- PdNi2Br6 (P-31m): r2SCAN+rVV10 volume 23.9 Å³/atom
- CoMnGe4 (Aea2): r²SCAN ρ_calc 7.18 g/cm^3, energy relative to the most stable decomposition products 154 meV atom⁻¹, atomization energy per atom 3.88 eV per atom, density of states at the Fermi level 0.31 per eV per atom
- Li3SbSe3 (P63): PBE formation energy from the elements -0.87 eV per atom
- LiCl·H2O (Cmcm): r2SCAN+D3 ρ_calc 1.86 g/cm^3, energy relative to the most stable decomposition products -22 meV atom⁻¹; vs expt.: LiCl(H2O) (tetragonal, P42/nmc): density 1.78 g/cm³
- PtNiLa2 (Amm2): r²SCAN volume 24.2 Å³/atom
- MoGdO3 (Pnma): r²SCAN magnetic moment 0.00 Bohr magnetons per atom
- MnB2O4 (Pc), double counting: following, kelvin: 600: PBEsol+DMFT at 600 K magnetic-ion character at the poorer band edge in DMFT, set to 0 if gapless or if a wide band determines the gap 62 %, average long-lived magnetic moment of the Mn atoms from DMFT 4.9 Bohr magnetons
- AlLaH6 (R-3m): HSE06 theoretical minimum vertical gap between the valence and conduction bands 4.03 eV
- VCoO4 (I41md): r2SCAN+U+rVV10 formation energy from the elements -1.77 eV per atom
- Ga2SeS2 (Imm2): DD-RSH-CAM with spin-orbit coupling theoretical band gap 2.10 eV
- TaBaLiSe4 (P2/m): r2SCANh magnetic moment 0.00 Bohr magnetons per atom
- NaB3O5 (Pc): PBE ρ_calc 2.35 g/cm^3, atomization energy per atom 6.30 eV per atom; vs expt.: (Na2O)0.25(B2O3)0.75 (alloy, amorphous): density 2.266 g/cm³ (annealed glass, batch composition, Archimedes in kerosene)
- Ac2NiMnO6 (I4/m), transition: Curie: r2SCAN+U fit to orders, mean field Curie temperature T_C in the mean-field approximation (energy-mapping method) 495 K
- EuBa2O3 (Cmcm): r2SCAN+rVV10 volume 18.6 Å³/atom
- Au3CuMn5 (Amm2): r²SCAN ρ_calc 11.21 g/cm^3, energy relative to the most stable decomposition products 35 meV atom⁻¹, atomization energy per atom 3.64 eV per atom, density of states at the Fermi level 0.25 per eV per atom
- Tl3Na2Te3 (I-42m): r²SCAN formation energy from the elements -0.57 eV per atom
- MoRbCl3 (C2/c): r2SCAN+U+rVV10 volume 28.8 Å³/atom
- PbAuLa (P63mc), spin polarization neglected: r²SCAN ρ_calc 11.00 g/cm^3, atomization energy per atom 4.23 eV per atom, density of states at the Fermi level 0.06 per eV per atom
- ZrRhBi (F-43m): r²SCAN bulk modulus 134 GPa
- PdFe7N (I-4m2): r²SCAN site magnetic moment (max.) 3.04 Bohr magnetons, J_s 2.21 T, absolute spin polarisation at the Fermi level 48 %, energy of the lowest non-ferromagnetic order relative to the ferromagnetic state 126 meV per magnetic atom
- FeMnMgF6 (P-421m): r2SCAN+U volume 12.1 Å³/atom
- Pd2OsSc6 (P-62m): PBE ρ_calc 6.03 g/cm^3, energy relative to the most stable decomposition products 32 meV atom⁻¹, atomization energy per atom 5.05 eV per atom, density of states at the Fermi level 1.69 per eV per atom
- TaGdC2 (R-3m): r²SCAN magnetic moment 0.00 Bohr magnetons per atom
- Mg5Ca3Si4 (Pm): r²SCAN ρ_calc 2.24 g/cm^3, energy relative to the most stable decomposition products 25 meV atom⁻¹, atomization energy per atom 3.20 eV per atom, density of states at the Fermi level 0.05 per eV per atom
- TiSr3O5 (Immm), spin polarization neglected: r2SCAN+U+rVV10 formation energy from the elements -3.24 eV per atom
- LiBeSO4F (Cc): r²SCAN energy relative to the most stable decomposition products 27 meV atom⁻¹
- Bi5Cd4 (R-3m): r²SCAN magnetic moment 0.00 Bohr magnetons per atom
- Pt2IrV (P4/mmm): r²SCAN magnetic moment 0.23 Bohr magnetons per atom
- CrCsCl3 (Cmcm): HSE06 theoretical band gap 3.06 eV
- Rb3Cu3Co2S6 (C2): r²SCAN volume 21.4 Å³/atom
- Bi3OF7 (Cm): HSE06 formation energy from the elements -2.23 eV per atom
- PbBaAs (P4/nmm): r²SCAN G-modulus 16 GPa, elastic modulus 42 GPa